crystal & space group & functional & colour CIELAB (L*) & colour CIELAB (a*) & colour CIELAB (b*) & colour CIELAB (C*) \\
\hline
IrPt2Zn4 & Cmmm & DFT-r2SCAN & 84 & 0.00 & 7 & 7 \\
MgIrGe & #129 & DFT-r2SCAN & 74 & 0.00 & 7 & 7 \\
Y3Cu3Al8 & #71 & DFT-r2SCAN & 80 & 1 & 0.00 & 1 \\
Sc5ZnAl4 & #123 & DFT-r2SCAN & 81 & -1 & 4 & 4 \\
BaAlSn & #62 & DFT-r2SCAN & 73 & -2 & -2 & 3 \\
Ba2ZnSn7 & P-4m2 & DFT-r2SCAN & 83 & 2 & -1 & 3 \\
Sc3NiAg & #69 & DFT-r2SCAN & 73 & 7 & 2 & 7 \\
Ti3ON & #161 & DFT-r2SCAN & 76 & 0.00 & 0.00 & 1 \\